DFT results

With rev-vdW-DF2, we obtain for Pt(cod) adsorbed on Si-terminated PtSi(011) (axes b < a < c) (cod: 1,5-cyclooctadiene) a minimum adsorbate–surface Pt–Si distance of 2.35 Å, a minimum Pt(ads)-Pt(surf) bond distance of 2.80 Å, a d_max(Pt-C) within the adsorbate of 2.25 Å and a length of the longest C-C bond within the adsorbed species of 1.55 Å.